First-principles data

r²SCAN predicts that Bi_S in cubic Zn4SeS3 [P-43m] (ordered phase of the alloy) (remark: this charge state isn't settled) has a shortest Bi–Se separation, defect charge +5 of 2.63 Å and an off-centre displacement of the Bi atom at charge +5 of 1.77 Å.